Simulation summary

| Compound | Case | Theory | Remark | Stable charge state throughout the Si band gap [e] |
|---|---|---|---|---|
| a regular Si-Si bond with added H and NH2 near the interface of nitrided SiO2 on Si(001) | 1.2 Å into the Si from interface 1 | r2SCAN meta-GGA | one site in one model; shallow levels aren't counted; a lower structure may be missing | 0.00 |